DFT results

| compound | case | method | remark | molecular adsorption energy (negative if bound) [eV] |
|---|---|---|---|---|
| (OH + H)/Si(100)-(2×1) (1 OH and 1 H per dimer, all OH on the same side of the row) | HfCl4 adsorbed on a full inhibitor layer of (dimethylamino)trimethylsilane (bound by SiMe3(NMe2) + H* → SiC3H9* + C2H7N; 3.4 per nm²), 1.18 nm² of surface per supercell | optB88-vdW//r2SCAN+rVV10 | not checked against measurements | -0.43 |
| amorphous MoO3 with an OH density of 4.1 nm⁻², as a model of native Mo oxide | tricarbonyl(trimethylenemethane)ruthenium adsorbed on a full inhibitor layer of butanethiol (bound by BuSH + OH* → C4H9S* + H2O; 4.1 per nm²), less one molecule per cell,, 1.46 nm² of surface per supercell | optB88-vdW//r2SCAN+rVV10 | not checked against measurements; one patch of a glass that a learned potential made | -1.06 |